First-principles data

r2SCAN on r2SCAN+rVV10 geometries run on amorphous SiOCN network in which 11% of the atoms are hydrogen (simulation cell Si40O40N18C10H14), reaction Si-N + HCl → Si-Cl + H-N of one molecule with one Si-N bond, one typical site, r(Si–N) = 1.72 Å, CN of attacked Si = 2 O + 2 N, CN of leaving N = 3 Si, θ(Si–N–Si) = 122°, 127° from the reacting bond (remark: the same calculation in r2SCAN+rVV10 missed its lab check on reaction energies; the glass is a bond-switching model; the attacked bond doesn't fully break) finished: ΔrE relative to the infinitely separated molecule and glass, negative if exoergic = 1.54 eV
harmonic transition-state theory on rev-vdW-DF2 run on the reaction Rh(MeCp)(chd)* + O* → Rh(cyclo[C(CH2)CHCHCHCH])(chd)* + OH* on Rh(211), chd: 1,3-cyclohexadiene (remark: this method missed its lab check on barriers) finished: common logarithm of the rate constant of the forward reaction in s⁻¹ per site, at 200 °C and unit coverages = 4.4, common logarithm of the rate constant of the forward reaction in s⁻¹ per site, at 300 °C and unit coverages = 5.8, common logarithm of the rate constant of the forward reaction in s⁻¹ per site, at 400 °C and unit coverages = 6.8
rev-vdW-DF2 on r2SCAN+rVV10 geometries run on one Sr atom on free-standing monolayer 1H-MoS2 with one S vacancy in the upper face (remark: the same calculation in r2SCAN+rVV10 missed its lab check; an electronic state is unsure) finished: transition-state energy for penetration relative to the free atom = 5.06 eV, relative energy of the pass-through transition state (zero: adatom on pristine sheet) = 6.25 eV
DFT-PBEsol run on Pca2₁ ZrO2 with 6.25% Ti on the cation sites, in-plane cell vectors of the polar phase's (001) plane scaled by -1% biaxial strain, own orientation of lowest energy, one special quasi-random Zr30Ti2O64 cell (remark: not checked against measurements) finished: film energy relative to the polar orthorhombic phase (Pca2_1) film = 0.0 meV per formula unit
r2SCAN+rVV10//rev-vdW-DF2 run on CHC-covered Ni/Si-terminated NiSi(010) (b < a < c setting), lateral cell area: 1.16 nm² (remark: not checked against measurements; the surface itself rearranges; at best metastable in rev-vdW-DF2; may be far too high, as forms that rebuild the surface were set aside) finished: mean energy of formation per adsorbate from CH4(g) and H2(g) at 12.1 per nm² = 4.36 eV
DFT (LDA) run on anatase TiO2 with 1 Pb for Ti and 1 O vacancy in 12 formula units, lowest arrangement found, stress-free, space group P1, the ideal anatase cell's axes a ≤ b (remark: the same calculation in r2SCAN+rVV10 missed its lab check; the anatase cell is partly reconstructed) finished: soft TO mode frequency for E ∥ a = 263 cm^-1, soft-mode frequency along the b axis = 266 cm^-1, soft-mode wavenumber along c = 272 cm^-1, soft-mode fraction of the ionic dielectric constant along a = 0.19, ratio of the soft-mode dielectric strength to the ionic permittivity along b = 0.23, soft-mode dielectric strength normalised to the sum over all polar phonons (E ∥ c) = 0.12
r2SCAN+rVV10 run on w-Ga0.75Sc0.25N:La with La at 4.17% of cation sites, stress-free, single Ga34Sc12La2N48 special quasirandom structure, collective polarization reversal through the hexagonal-BN-like intermediate (remark: this method missed its lab check; real films switch at far lower fields) finished: homogeneous-switching coercive field from the path's steepest slope, forward = 25.0 MV/cm, homogeneous-switching coercive field from the path's steepest slope, backward = 24.8 MV/cm
ωB97M-V//ωB97X-D3(BJ) run on gaseous IrH2Cl⁺, cation of: chlorodihydridoiridium finished: ground-state 2S + 1 value = 2
PBEsol on HSE06 geometries run on beta-Si3N4 [P6_3/m, no. 176], Sb_Si defect, charge 0, spin 1/2, about Cs symmetry, nucleus: N with 3 Si at 1.75 Å, 2.92 Å from the atom with the most spin (remark: this charge is never the stable one) finished: a_iso(¹⁴N) = 5.47 MHz, dipolar hyperfine coupling T of ¹⁴N (A∥ = A_iso + 2T) = 1.41 MHz, e²Qq/h (¹⁴N) = -1.91 MHz, N↑ − N↓ in the atom's Voronoi cell = 0.041 electrons
PBE0-D3(BJ)//ωB97X-D3(BJ) run on gaseous BiO⁻, triplet, anion of: bismuth monoxide (remark: the singlet is spin-contaminated, so the true gap is probably about twice this) finished: Eel(S = 0) − Eel(S = 1) = 0.23 eV
rev-vdW-DF2 run on F-transfer step from adsorbed WO2F to the W(110) surface, WO2F* → WO2* + F* (remark: this method puts whole depositions too far uphill) finished: reaction energy with each species adsorbed separately = 0.14 eV
r2SCAN-D4//ωB97X-D3(BJ) run on gas-phase reaction Hf(MeCp)2(CH3)2 + B(OH)(OSiH3)2 → Hf(OB(OSiH3)2)(MeCp)(CH3)2 + MeCpH, second reactant: a molecular model of boron's hydroxyl; surface modeled: silica; MeCpH: 1-methylcyclopentadiene (remark: not checked against measurements; part of the path wasn't followed, so the barrier may be higher) finished: Δ‡H at 298 K (singlet PES, referenced to separated reactants) = 61.1 kJ mol⁻¹
DFT-PBEsol run on Cu [Fm-3m, no. 225], Re on Cu's site at the 1/2⟨110⟩ 60° dislocation, Burgers vector b = 1/2⟨110⟩, ξ = ⟨110⟩, glide on (111), linear defect density of 1 per 7.6 Å finished: distance between Re and its closest neighboring atom in the bulk = 2.54 Å, Löwdin charge of Re in the bulk = -0.62 e
DFT-PBEsol run on wurtzite AlN with Zn on 16.7% of the cation sites and V on 8.33% of the cation sites, stress-free, one quasi-random Al36Zn8V4N48 cell (remark: the gap is narrow, which makes responses unsure) finished: ε⊥^S (static, E ⊥ c) = 10.43, εzz (static, z ∥ c) at constant strain = 12.54
r2SCAN+rVV10//rev-vdW-DF2 run on MoOI on tetragonal MoSi2(112) with Si termination (remark: the same calculation in rev-vdW-DF2 missed its lab check) finished: adsorption energy E_ads (negative = bound) = -5.97 eV, formation energy referenced to solid Mo and gas-phase HI, H2O and H2 = -2.73 eV
TASK on r2SCAN+rVV10 geometries run on 2H-WSe2 (P63/mmc) with As on 1% of the Se sites (3.2×10²⁰ cm⁻³), bulk layered crystal, periodic array of neutral dopants, at the undoped r2SCAN+rVV10 lattice, no spin-orbit coupling (remark: the same calculation in HSE06 missed its lab check) finished: optical mass for E ∥ c in the rigid-band model of the undoped crystal at matched hole density = 0.917 mₑ, optical effective mass in the plane normal to c of the pure host with the Fermi level rigidly shifted to give the same hole density = 0.777 mₑ
RPBE//rev-vdW-DF2 run on Cl-transfer step from adsorbed SiCl3 to the Mo(321) surface, SiCl3* → SiCl2* + Cl* (remark: a reactant or product has no intact minimum; further bonds break past the saddle) finished: energy barrier for the surface reaction from the adsorbed initial state = 0.07 eV
DFT-r2SCAN run on amorphous multicomponent oxide with In, Ga and Zn cations in a mole ratio of 2:2:1, Ga atom (bonded to 4 O; 2.70 Å from the defect) at interstitial H (charge +1; as a hydroxyl; nearest metals In at 2.4 Å, In at 2.6 Å, Ga at 2.7 Å, In at 3.1 Å and In at 3.3 Å) (remark: not checked against measurements; a learned potential made the glass; includes a lasting rearrangement of the glass; without the cell's charged background, about 0.2 eV higher per unit of positive charge; with the core hole its sign may differ) finished: initial-state ΔBE(Ga 1s) vs. the Ga mean in the defect-free film = 0.00 eV, initial-state contribution to the Ga 1s binding energy shift, referenced to the same atom with no defect present = 0.12 eV
DD-RSH-CAM run on GaN, Ta_i defect (remark: a lower state may be missing; spin-orbit coupling matters here, and is left out; less sure for a partly filled d or f shell; the guest may have taken a host atom's site; this method missed its lab check) finished: (+3/+2) defect level above the top of the valence band = 2.63 eV, (+3/+2) defect level below the bottom of the conduction band = 1.01 eV, (+2/+1) defect level above the top of the valence band = 3.24 eV, (+2/+1) defect level below the bottom of the conduction band = 0.40 eV
ωB97M-V//ωB97X-D3(BJ) run on gas-phase reaction Si(OCH3)3(CH2CH2CH3) + SiF(OH)(OSiH3)2 → Si(OCH3)2(CH2CH2CH3)(OSiF(OSiH3)2) + CH3OH, second reactant: a molecular model of a silanol beside a fluoride; surface modeled: silica (remark: not checked against measurements) finished: Δ‡H at 298 K (singlet PES, referenced to separated reactants) = 48.6 kJ mol⁻¹
DFT-r2SCAN run on a-InGaZnO4 (low density, 5.53 g/cc), In atom (bonded to 5 O; to 6 O without the defect; 2.29 Å from the defect) at an O vacancy (charge 0; the missing O was bonded to 3 In; nearest metals In at 1.8 Å, In at 2.3 Å, In at 2.3 Å, Ga at 3.6 Å and Zn at 3.6 Å) (remark: not checked against measurements; a learned potential made the glass; with the core hole its sign may differ) finished: initial-state ΔBE(In 1s) vs. the In mean in the defect-free film = -0.10 eV, initial-state contribution to the In 1s binding energy shift, referenced to the same atom with no defect present = 0.54 eV
CCSD(T)//ωB97X-D3(BJ) run on gaseous MoO(OH), name: hydroxooxomolybdenum (remark: not checked against measurements) finished: vertical ionization energy = 8.06 eV, adiabatic ionization energy (AIE) = 8.00 eV, vertical first electron affinity = 0.97 eV, adiabatic electron affinity = 1.06 eV, vertical detachment energy of the anion = 1.06 eV
DFT-PBEsol run on WSi2(530) surface, C11b structure, unreconstructed, vicinal to (110) (remark: not checked against measurements) finished: work function φ = 4.63 eV
PBEsol on rescaled r2SCAN geometries run on CoSi2 [Fm-3m, no. 225], free-standing 1.23 nm thick (111) film, atomic layers: 12, termination: Si on Co (both surfaces), as-cut outer layer spacing: 0.77 Å, adsorbate: H (ordered, top surface), coverage: 8.2 atoms/nm² (remark: this method missed its lab check on elements' work functions) finished: mean work function φ (upper and lower surfaces) = 4.67 eV